Simulation summary

crystal	theory	shortest interfacial contact distance [Å]	interface dipole barrier [eV]
InTe(111) deposited on TlErS2(0001)	r²SCAN+rVV10	3.25	0.242